First-principles data

Formula & Case & Method & Remark & Result \\
\hline
underdense amorphous InGaZnO₄ of density 5.53 g/cm³ & In atom (with a share of the trapped electrons; neighbours O at 2.13, 2.18, 2.24 and 2.26 Å; nearest metal In at 2.81 Å; 3.74 Å from the defect) at interstitial H (charge -1; as a hydroxyl; nearest metals Zn at 2.3 Å, In at 2.5 Å, In at 2.6 Å, In at 3.0 Å and Ga at 3.5 Å) & LAK ΔSCF on r2SCAN geometries & not checked against measurements; a learned potential made the glass; metals trap two of the electrons, and in HSE06 such forms are almost never as stable as charge +1; includes a lasting rearrangement of the glass; without the cell's charged background, about 0.2 eV higher per unit of positive charge & In 3d XPS binding energy shift vs. the mean over In atoms in the defect-free film -0.41 eV \\
bilayer model 2 of a-SiO₂ on top of a-InGaZnO₄ & In atom (bonded to 4 O at 2.12 to 2.36 Å and 1 Si at 2.65 Å; 1.9 Å from the defect's centre; 1.1 Å into the amorphous InGaZnO4 from the interface) at an O vacancy (charge 0; 0.4 Å into the amorphous SiO2 from the interface) in a stack & HSE06 ΔSCF & atoms' shifts narrowly missed their lab check; one small model of the interface; includes a wider rearrangement of the stack & ΔBE(In 3d) vs. the interior mean of defect-free amorphous InGaZnO₄ -0.03 eV \\
amorphous-phase In₂O₃ & In atom (with a share of the trapped electrons; neighbours O at 2.12, 2.12, 2.14 and 2.20 Å; nearest metal In at 3.04 Å; 2.75 Å from the defect) at interstitial H (charge -1; as a hydroxyl; nearest metals In at 2.6 Å, In at 2.7 Å, In at 2.8 Å, In at 2.9 Å and In at 2.9 Å) & LAK ΔSCF on r2SCAN geometries & not checked against measurements; a learned potential made the glass; it may ionize in a larger cell; metals trap two of the electrons, and in HSE06 such forms are almost never as stable as charge +1; includes a lasting rearrangement of the glass; without the cell's charged background, about 0.2 eV higher per unit of positive charge & In 3d XPS binding energy shift vs. the mean over In atoms in the defect-free film -0.46 eV \\
amorphous In-Ga-Zn oxide (In:Ga:Zn = 3:1:1) & In atom (with a share of the trapped electrons; neighbours O at 2.18, 2.19, 2.25, 2.26 and 2.63 Å; nearest metal In at 2.81 Å; 2.8 Å from the defect) at interstitial H (charge -1; as a hydroxyl; nearest metals In at 2.5 Å, Zn at 2.7 Å, In at 2.7 Å, In at 2.8 Å and In at 3.1 Å) & r2SCAN ΔSCF & not checked against measurements; a learned potential made the glass; it may ionize in a larger cell; metals trap two of the electrons, and in HSE06 such forms are almost never as stable as charge +1; includes a lasting rearrangement of the glass; without the cell's charged background, about 0.2 eV higher per unit of positive charge & In 3d XPS binding energy shift vs. the mean over In atoms in the defect-free film -0.39 eV \\
amorphous InGa₃Zn₂O₈ with an amorphous HfO₂ overlayer & In atom (bonded to 6 O at 2.08 to 2.46 Å; 3.5 Å into the amorphous InGa3Zn2O8 from the interface) in a stack & HSE06 ΔSCF & atoms' shifts narrowly missed their lab check; one small model of the interface & In 3d core-level shift with respect to the mean binding energy in the a-InGa₃Zn₂O₈ interior -0.13 eV \\
amorphous 1:2:1 indium-gallium-zinc oxide & In atom (with a share of the trapped electrons; neighbours O at 2.09, 2.12 and 2.21 Å; nearest metal Ga at 2.56 Å; 6.19 Å from the defect) at interstitial H (charge -1; as a hydroxyl; nearest metals Zn at 2.3 Å, Ga at 2.4 Å, Zn at 2.9 Å, In at 2.9 Å and Ga at 3.0 Å) & LAK ΔSCF on r2SCAN geometries & not checked against measurements; a learned potential made the glass; metals trap two of the electrons, and in HSE06 such forms are almost never as stable as charge +1; includes a lasting rearrangement of the glass; without the cell's charged background, about 0.2 eV higher per unit of positive charge & In 3d XPS binding energy shift vs. the mean over In atoms in the defect-free film -0.15 eV \\
amorphous 10:1:1 indium-gallium-zinc oxide & In atom (neighbours O at 2.13, 2.19, 2.20, 2.24 and 2.26 Å; H at 1.89 Å; nearest metal Ga at 3.23 Å; 1.89 Å from the defect) at an O vacancy holding two H (charge +2; as one H on metal and a hydroxyl; the missing O was bonded to 2 In, 1 Ga and 1 Zn; nearest metals In at 2.1 Å, Zn at 2.2 Å, In at 2.2 Å, Ga at 2.4 Å and Ga at 3.7 Å) & r2SCAN ΔSCF & not checked against measurements; a learned potential made the glass; without the cell's charged background, about 0.2 eV higher per unit of positive charge & In 3d XPS binding energy shift vs. the mean over In atoms in the defect-free film 0.22 eV \\
amorphous In-Ga-Zn oxide (In:Ga:Zn = 5:1:3) & In atom (neighbours O at 2.09, 2.09, 2.12, 2.17 and 2.18 Å; nearest metal Zn at 3.21 Å), defect-free, quenched sample 1 & LAK ΔSCF on r2SCAN geometries & not checked against measurements; a learned potential made the glass & In 3d XPS binding energy shift vs. the mean over In atoms in the defect-free film 0.08 eV \\
In-Zn-O in the amorphous phase (In:Zn at. ratio 5:1) & In atom (neighbours O at 1.97, 2.00, 2.03 and 2.22 Å; nearest metal In at 3.00 Å; 2.42 Å from the defect) at an O vacancy (charge +2; the missing O was bonded to 1 In and 2 Zn; nearest metals In at 2.4 Å, Zn at 2.4 Å, Zn at 2.7 Å, In at 3.6 Å and In at 3.7 Å) & HSE06 ΔSCF on r2SCAN geometries & not checked against measurements; a learned potential made the glass; without the cell's charged background, about 0.2 eV higher per unit of positive charge & In 3d XPS binding energy shift vs. the mean over In atoms in the defect-free film 0.65 eV \\
amorphous In-Zn oxide (In:Zn = 1:1) & In atom (with a share of the trapped electrons; neighbours O at 2.10, 2.17, 2.24, 2.37 and 2.49 Å; nearest metal In at 3.07 Å; 1.82 Å from the defect) at an O vacancy holding one H (charge -1; as H on metal; the missing O was bonded to 2 In and 1 Zn; nearest metals In at 1.6 Å, In at 1.8 Å, Zn at 2.3 Å, In at 3.2 Å and In at 3.3 Å) & LAK ΔSCF on r2SCAN geometries & not checked against measurements; a learned potential made the glass; the structure isn't a minimum in HSE06; it may ionize in a larger cell; metals trap two of the electrons, and in HSE06 such forms are almost never as stable as charge +1; without the cell's charged background, about 0.2 eV higher per unit of positive charge & In 3d XPS binding energy shift vs. the mean over In atoms in the defect-free film -0.03 eV \\
amorphous 3:1:2 indium-gallium-zinc oxide & In atom (neighbours O at 2.09, 2.10, 2.16, 2.17, 2.37 and 2.41 Å; nearest metal Ga at 3.14 Å; 2.84 Å from the defect) at interstitial H (charge +1; as a hydroxyl; nearest metals Ga at 2.7 Å, In at 2.8 Å, In at 2.8 Å, In at 2.8 Å and Zn at 2.9 Å) & HSE06 ΔSCF on r2SCAN geometries & not checked against measurements; a learned potential made the glass; includes a lasting rearrangement of the glass; without the cell's charged background, about 0.2 eV higher per unit of positive charge & In 3d XPS binding energy shift vs. the mean over In atoms in the defect-free film 0.24 eV \\
In-Ga-O in the amorphous phase (In:Ga at. ratio 3:1) & In atom (neighbours O at 2.04, 2.09, 2.13, 2.19 and 2.37 Å; nearest metal In at 3.24 Å; 2.88 Å from the defect) at interstitial H (charge +1; as a hydroxyl; nearest metals In at 2.5 Å, In at 2.7 Å, In at 2.7 Å, In at 2.9 Å and In at 3.2 Å) & LAK ΔSCF on r2SCAN geometries & not checked against measurements; a learned potential made the glass; without the cell's charged background, about 0.2 eV higher per unit of positive charge & In 3d XPS binding energy shift vs. the mean over In atoms in the defect-free film 0.30 eV \\